Simulation summary

formula  symmetry  case  method  remark  result
Ta2TiVC4  Pmm2, no. 25  -  RPA@r2SCAN  doubtful: it includes the strain energy of another functional's geometry  E_form -0.18 eV atom⁻¹
MgBe2ZnS4  P-42m, no. 111  (001) in-plane biaxial strain of +1%  hybrid DFT (HSE06)  -  softest optical mode frequency at q = 0 (negative if unstable) 117.9 cm⁻¹
Sr2Mg2PdPtSi4  C222  -  DFT (PBEsol)  -  mean atomic volume 19.1 A^3/atom
YCO  C2/m  -  DFT (PBEsol)  -  calculated smallest direct gap 2.940 eV
ZrTi3N2  Imma, no. 74  -  DFT (r2SCAN)  without LO-TO splitting  highest Γ-point phonon frequency 626 cm⁻¹
In2Al2P3Sb  Cm  on the lattice of In2Al2As3Sb  DFT (PBEsol)  -  calculated smallest direct gap 0.346 eV
Ga2Sc3N5  R3m  -  DFT (PBEsol)  -  static dielectric constant ε0 12.6
NiSn2  Fm-3m, no. 225  -  DFT (PBEsol)  -  bulk modulus 95 GPa
CdBeZn2O4  I-42m, no. 121  -  QSGW  -  calculated smallest direct gap 3.975 eV
V3Si  P4/mmm  -  BEEF-vdW  -  density of states N(E) averaged over approximately EF ± 0.2 eV 0.998 states/eV per atom; avg. Fermi velocity vF 2.266 10⁵ m/s
ZrTiN2O  Fmm2, no. 42  -  r2SCAN+D3(BJ)-ATM  -  highest zone-center phonon frequency of the computed cell 868.8 cm⁻¹; alloy formation enthalpy from the I4/mmm parent compounds Zr2N2O and Ti2N2O 29.88 meV/atom
RhPt2Al4  R-3m, no. 166  -  DFT (r2SCAN)  -  electrical resistivity at 300 K 4.5 μΩ cm
Mg3CdO4  Pmmm  -  TPSS  -  calculated band gap 2.08 eV
Cd3Hg2Zn3S8  P3m1, no. 156  -  hybrid DFT (HSE06)  -  mean atomic volume 23.5 A^3/atom
Sr2Mg2SeS3  Pmm2  -  MS1  -  hole conductivity effective mass (directional harmonic mean) 0.638 mₑ
MgAgCl3  P-31m, no. 162  (11-20) in-plane biaxial strain of +1.2%  HSEsol  -  calculated smallest direct gap 4.511 eV
BaCa3Te4  Cmmm, no. 65  -  DFT (PBEsol)  -  mean atomic volume 33.8 A^3/atom
AgInGeSe4  I-4, no. 82  [001] axis strained uniaxially by +1.5%  DFT (LDA)  -  softest optical mode frequency at q = 0 (negative if unstable) 52.43 cm⁻¹
Ag2SnPbBr6  Cm, no. 8  -  hybrid DFT (HSE06)  -  calculated band gap 3.52 eV
Hf3SnO8  I-42m  +1.2% biaxial strain in the (001) plane  mBEEF  -  mean atomic volume 11.3 A^3/atom
Sc3CoPd2Ag3Zn3  Imm2, no. 44  -  PET-OMat-S (machine-learned potential)  -  E_form -0.38 eV atom⁻¹
Lu4Ti2MgZnN2  I4/mmm, no. 139  -  MACE-MPA-0 (machine-learned potential)  -  arithmetic mean of the Voigt and Reuss shear moduli 61.28 GPa; Hill-averaged Young's modulus 153.2 GPa; second-order elastic constant C11 165.7 GPa; second-order elastic constant C12 56.72 GPa; second-order elastic constant C13 72.08 GPa; second-order elastic constant C33 192.8 GPa
CaAg2SiSTe3  Cm, no. 8  -  MACE-MPA-0 (machine-learned potential)  -  bulk modulus 30 GPa
double perovskite Ba2ScNbO6  -  -  DFT (r2SCAN)  -  softest optical mode frequency at q = 0 (negative if unstable) 108.9 cm⁻¹
YTi2InC  P4/mmm, no. 123  -  N12  -  E_form -0.43 eV atom⁻¹
Cr3S2  I4/mmm  -  HSE06+D3(BJ)  -  calculated band gap 0.00 eV
sulvanite-type Cu3VTe4  P-43m, no. 215  -  DFT (r2SCAN)  -  mean atomic volume 25.8 A^3/atom
Cu2InGaO4  P-6m2, no. 187  -  hybrid DFT (HSE06)  -  calculated smallest direct gap 2.911 eV
TiMoReS6  Cm, no. 8  under 1.5 GPa pressure  r2SCAN+D3(BJ)  -  distance from titanium to the furthest atom in its first coordination sphere 2.438 Å; dilatation ΔV/V -3.028 %
Pt2Ni3  R-3m, no. 166  -  DFT (PBEsol)  -  E_form 0.00 eV atom⁻¹
GeBi2S4  R-3m, no. 166  -  DD-RSH-CAM  -  calculated smallest direct gap 1.048 eV
Au2AgZn  P4/mmm  at 3 GPa  r2SCAN+SOC  -  density of states N(E) averaged over approximately EF ± 0.2 eV 0.263 states/eV per atom; avg. Fermi velocity vF 10.52 10⁵ m/s